DD-PBE0 on HSE06 geometries gives C on the N site next to O on the N site in wurtzite AlN (charge -1, spin 1/2, about Cs symmetry, nucleus: O with 4 Al at 1.84 to 2.03 Å, part of the defect, 2.02 Å from the atom with the most spin) (remark: this charge is never the stable one) an isotropic hyperfine parameter a for ¹⁷O of -221 MHz, a ¹⁷O dipolar hyperfine coupling T (A∥ = a_iso + 2T) of -10.2 MHz, a ¹⁷O quadrupole coupling constant of -0.39 MHz and a spin density integrated over the atom's Voronoi cell of 0.104 electrons.
DD-PBE0 on HSE06 geometries predicts that Cu on the Zn site next to N on the O site in zincite (ZnO) (charge +3, spin 1/2, about Cs symmetry, nucleus: O with 1 N at 1.25 Å, 1.25 Å from the atom with the most spin) (remark: may be spin-contaminated) has an isotropic hyperfine parameter a for ¹⁷O of -41.8 MHz, a ¹⁷O dipolar hyperfine coupling T (A∥ = a_iso + 2T) of 42.9 MHz, a ¹⁷O quadrupole coupling constant of -7.44 MHz and a spin density integrated over the atom's Voronoi cell of 0.449 electrons.
DFT-HSE06 predicts that La on the Hf site next to a Si-on-Hf antisite in HfSiO4 (space group I4_1/amd, No. 141) (charge -2, spin 1/2, about C1 symmetry, nucleus: O with 1 Si at 1.59 Å and 1 Hf at 2.09 Å, 2.66 Å from the atom with the most spin) has an isotropic hyperfine parameter a for ¹⁷O of -80.6 MHz, a ¹⁷O dipolar hyperfine coupling T (A∥ = a_iso + 2T) of -6.17 MHz, a ¹⁷O quadrupole coupling constant of -2.64 MHz, a nuclear quadrupole coupling asymmetry η of 0.44, a spin density integrated over the atom's Voronoi cell of 0.061 electrons and a spin-up minus spin-down s occupation in the atom's PAW sphere of 0.009 electrons.
DFT-HSE06 predicts that N on O's site next to a vacancy of O in ZrSiO4 (space group I41/amd) (charge +2, spin 1/2, about Cs symmetry, nucleus: O with 1 Si at 1.63 Å and 2 Zr at 2.13 to 2.31 Å, 2.72 Å from the atom with the most spin, mean of 2 alike) has an isotropic hyperfine parameter a for ¹⁷O of -12.4 MHz, a ¹⁷O dipolar hyperfine coupling T (A∥ = a_iso + 2T) of -5.20 MHz, a ¹⁷O quadrupole coupling constant of -2.74 MHz, a nuclear quadrupole coupling asymmetry η of 0.88, a spin density integrated over the atom's Voronoi cell of 0.029 electrons and a spin-up minus spin-down s occupation in the atom's PAW sphere of 0.002 electrons.
DFT-HSE06 gives Be on Ga's site next to Li on Ga's site in beta-Ga2O3 (space group C2/m) (charge -2, spin 1/2, on the Ga site with 4 O at a mean 1.84 Å and the Ga site with 6 O at a mean 2.00 Å, about C1 symmetry, nucleus: O with 1 Be at 1.69 Å, 1 Ga at 1.88 Å and 1 Li at 2.26 Å, with the most spin) an isotropic hyperfine parameter a for ¹⁷O of -54.3 MHz, a ¹⁷O dipolar hyperfine coupling T (A∥ = a_iso + 2T) of -132 MHz, a ¹⁷O quadrupole coupling constant of -13.5 MHz, a nuclear quadrupole coupling asymmetry η of 0.47, a spin density integrated over the atom's Voronoi cell of 0.869 electrons and a spin-up minus spin-down s occupation in the atom's PAW sphere of 0.013 electrons.
r2SCAN on HSE06 geometries predicts that Ti on the Hf site in polar orthorhombic HfO2 (space group Pca2_1, No. 29) (charge +2, spin 1, about C1 symmetry, nucleus: O with 1 Ti at 1.91 Å and 2 Hf at 2.23 to 2.54 Å, 2.78 Å from the atom with the most spin) (remark: a lower, rearranged state exists; the electron may be partly the host's own; in a test radical the isotropic part was over 25% off the all-electron value) has an isotropic hyperfine parameter a for ¹⁷O of -35.9 MHz and a ¹⁷O dipolar hyperfine coupling T (A∥ = a_iso + 2T) of -36.1 MHz.
DD-PBE0 on HSE06 geometries predicts that Se on O's site in bixbyite In2O3 (space group Ia-3) (charge +1, spin 1/2, about C1 symmetry, nucleus: O with 4 In at 2.17 to 2.26 Å, 3.31 Å from the atom with the most spin) (remark: this charge is never the stable one) has an isotropic hyperfine parameter a for ¹⁷O of -16.0 MHz, a ¹⁷O dipolar hyperfine coupling T (A∥ = a_iso + 2T) of -6.04 MHz, a ¹⁷O quadrupole coupling constant of 2.27 MHz and a spin density integrated over the atom's Voronoi cell of 0.037 electrons.
PBEsol on HSE06 geometries predicts that Cl on the O site next to interstitial H in baddeleyite (ZrO2) (charge +1, spin 1/2, on the O site with 3 Zr at a mean 2.09 Å, about C1 symmetry, nucleus: O with 4 Zr at 2.11 to 2.30 Å, 2.11 Å from the atom with the most spin) (remark: this charge is never the stable one) has an isotropic hyperfine parameter a for ¹⁷O of 2.22 MHz, a ¹⁷O dipolar hyperfine coupling T (A∥ = a_iso + 2T) of -6.84 MHz, a ¹⁷O quadrupole coupling constant of -0.44 MHz and a spin density integrated over the atom's Voronoi cell of 0.070 electrons.
DD-PBE0 on HSE06 geometries predicts that Si on the Y site next to an O vacancy in cubic Y2O3 (space group Ia-3, No. 206) (charge 0, spin 1/2, on the Y site with 6 O at a mean 2.28 Å, about C1 symmetry, nucleus: O with 4 Y at 2.24 to 2.31 Å, 3.48 Å from the atom with the most spin) (remark: this charge is never the stable one) has an isotropic hyperfine parameter a for ¹⁷O of -11.0 MHz, a ¹⁷O dipolar hyperfine coupling T (A∥ = a_iso + 2T) of -2.88 MHz, a ¹⁷O quadrupole coupling constant of -0.76 MHz and a spin density integrated over the atom's Voronoi cell of 0.036 electrons.
DFT-HSE06 predicts that C on the O site next to Mg on the Hf site in ordered Hf0.5Zr0.5O2 (space group Pc, No. 7) (polar orthorhombic phase, Hf and Zr in alternate (001) planes, charge -1, spin 1/2, on the O site with 2 Hf and 1 Zr at a mean 2.11 Å, about C1 symmetry, nucleus: O with 2 Hf at 2.06 to 2.38 Å and 2 Zr at 2.14 to 2.18 Å, 2.51 Å from the atom with the most spin) has an isotropic hyperfine parameter a for ¹⁷O of -28.3 MHz, a ¹⁷O dipolar hyperfine coupling T (A∥ = a_iso + 2T) of -5.66 MHz, a ¹⁷O quadrupole coupling constant of -1.19 MHz, a nuclear quadrupole coupling asymmetry η of 0.35, a spin density integrated over the atom's Voronoi cell of 0.043 electrons and a spin-up minus spin-down s occupation in the atom's PAW sphere of 0.003 electrons.
PBEsol on HSE06 geometries gives vanadium (V, which isn't a vacancy) on Al's site in alpha-Al2O3 (space group R-3c) (charge -1, spin 3/2, about C3 symmetry, nucleus: O with 3 Al at 1.80 to 1.92 Å and 1 V at 2.03 Å, 2.03 Å from the atom with the most spin, mean of 3 alike) an isotropic hyperfine parameter a for ¹⁷O of 2.48 MHz, a ¹⁷O dipolar hyperfine coupling T (A∥ = a_iso + 2T) of 1.06 MHz, a ¹⁷O quadrupole coupling constant of 1.98 MHz and a spin density integrated over the atom's Voronoi cell of 0.064 electrons.
PBEsol on HSE06 geometries predicts that Zn on the Ti site in rutile (TiO2) (charge -1, spin 1/2, about Cs symmetry, nucleus: O with 3 Ti at 1.91 to 2.04 Å, 2.77 Å from the atom with the most spin, mean of 2 alike) (remark: this charge is never the stable one) has an isotropic hyperfine parameter a for ¹⁷O of -2.23 MHz, a ¹⁷O dipolar hyperfine coupling T (A∥ = a_iso + 2T) of -5.05 MHz, a ¹⁷O quadrupole coupling constant of 1.13 MHz and a spin density integrated over the atom's Voronoi cell of 0.031 electrons.
r2SCAN on HSE06 geometries predicts that Ge on the Si site next to interstitial Na in alpha-quartz SiO2 (charge 0, spin 1/2, about C1 symmetry, nucleus: O with 1 Si at 1.60 Å, 1 Ge at 1.91 Å and 1 Na at 2.41 Å, 1.91 Å from the atom with the most spin) (remark: this charge is never the stable one; in a test radical the isotropic part was over 25% off the all-electron value) has an isotropic hyperfine parameter a for ¹⁷O of -131 MHz and a ¹⁷O dipolar hyperfine coupling T (A∥ = a_iso + 2T) of -29.1 MHz.
PBEsol on HSE06 geometries gives As on the Ge site next to F on the O site in tetragonal GeO2 (charge +1, spin 1/2, about Cs symmetry, nucleus: O with 2 Ge at 1.86 to 1.94 Å and 1 As at 1.94 Å, 1.94 Å from the atom with the most spin) (remark: this charge is never the stable one) an isotropic hyperfine parameter a for ¹⁷O of -105 MHz, a ¹⁷O dipolar hyperfine coupling T (A∥ = a_iso + 2T) of -18.5 MHz, a ¹⁷O quadrupole coupling constant of 8.76 MHz and a spin density integrated over the atom's Voronoi cell of 0.118 electrons.
DD-PBE0 on HSE06 geometries gives Al on the Si site next to an O-on-N antisite in Si2N2O (space group Cmc2_1, No. 36) (charge -1, spin 1/2, about C1 symmetry, nucleus: O with 1 Si at 1.59 Å and 1 Al at 1.74 Å, part of the defect, 2.73 Å from the atom with the most spin) (remark: this charge is never the stable one) an isotropic hyperfine parameter a for ¹⁷O of 0.39 MHz, a ¹⁷O dipolar hyperfine coupling T (A∥ = a_iso + 2T) of -0.17 MHz, a ¹⁷O quadrupole coupling constant of -3.34 MHz and a spin density integrated over the atom's Voronoi cell of 0.000 electrons.
DD-PBE0 on HSE06 geometries gives Ca on the Sn site in rutile SnO2 (charge -1, spin 1/2, about Cs symmetry, nucleus: O with 2 Sn at 2.12 to 2.14 Å and 1 Ca at 2.37 Å, with the most spin) an isotropic hyperfine parameter a for ¹⁷O of -48.9 MHz, a ¹⁷O dipolar hyperfine coupling T (A∥ = a_iso + 2T) of -131 MHz, a ¹⁷O quadrupole coupling constant of -14.3 MHz and a spin density integrated over the atom's Voronoi cell of 0.897 electrons.
DFT-HSE06 gives Ga on the Mg site next to Ti on the Mg site in MgO (space group Fm-3m, No. 225) (charge 0, spin 1/2, about C2v symmetry, nucleus: O with 4 Mg at 1.90 to 2.15 Å and 1 Ti at 2.05 Å, 2.05 Å from the atom with the most spin, mean of 2 alike) (remark: this charge is never the stable one) an isotropic hyperfine parameter a for ¹⁷O of 18.4 MHz, a ¹⁷O dipolar hyperfine coupling T (A∥ = a_iso + 2T) of 3.02 MHz, a ¹⁷O quadrupole coupling constant of 3.00 MHz, a nuclear quadrupole coupling asymmetry η of 0.07, a spin density integrated over the atom's Voronoi cell of 0.007 electrons and a spin-up minus spin-down s occupation in the atom's PAW sphere of -0.002 electrons.